formula, symmetry, theory, remark, result
C10H18N2NiO8, P21/c, r2SCAN+rVV10, -, E_form -0.52 eV atom⁻¹
Ba2PtAuN, "P4/mmm, No. 123", r2SCAN+rVV10, -, ε′(633 nm) -3.3; imaginary permittivity ε″ at 633 nm 5.2
K2HoErTe4, "P2/m, No. 10", HSE06 hybrid DFT, 4f levels left out, computed minimum direct energy gap 1.93 eV; computed band-gap energy (incl. SOC) 1.62 eV; computed smallest direct gap including spin–orbit coupling (SOC) 1.62 eV
C12H8N2O4S, "C2/c, No. 15", r2SCAN+rVV10 shifted to the HSE06 gap, -, computed absorption onset energy minus bandgap 0.00 eV; lowest photon energy with direct absorption coefficient α_dir ≥ 10 μm⁻¹ 2.74 eV; absorption coefficient at 589 nm from direct transitions 0.00 per μm; ideal solar cell efficiency for a 0.5 μm thick absorber with direct absorption only 9.5 %
La2RhZn16, "R3m, No. 160", r2SCAN meta-GGA, -, per-atom electron population of the occupied Zn(3d) states 10; occupied Zn 3d band centre relative to E_F -7.58 eV
BiCrTiO6, "P42nm, No. 102", HSE06 hybrid DFT, -, computed minimum direct energy gap 2.00 eV; computed band-gap energy (incl. SOC) 2.04 eV
Ba2NF, "R3m, No. 160", r2SCAN shifted to the HSE06 gap, -, computed absorption onset energy minus bandgap 0.10 eV; lowest photon energy with direct absorption coefficient α_dir ≥ 10 μm⁻¹ 3.01 eV; absorption coefficient at 589 nm from direct transitions 0.00 per μm; ideal solar cell efficiency for a 0.5 μm thick absorber with direct absorption only 11.5 %
Sr2AlGe2, "C2/m, No. 12", r2SCAN meta-GGA, "metallic, and in good metals electrons carry most of the heat", "Pugh's ratio B/G 1.63; longitudinal acoustic velocity 4.17 km s⁻¹; transverse elastic wave velocity v_t 2.43 km s⁻¹; mean sound speed 2.69 km s⁻¹; θ_D 267 K; κ_L,min 0.56 W m-1 K-1"